Calculated properties

Task: estimate the LC-ωPBE-D3(BJ)/SMD//B3LYP-D4 result for the aqueous cleavage of the Si-O bond of SiF2-O in the ring SiF2O(SiH2O)4 (a cluster model of SiO2) by water (helped by H3PO4) (associative attack at 1 molar etchant, with 3 more water molecules included explicitly) (remark: this method missed its lab check; in ωB97M-V/SMD it lies below a neighboring minimum, so is no barrier from that side).
Answer: ΔG‡(TS2, H transfer) measured from the separated reactants at 25 °C 35.0 kJ mol⁻¹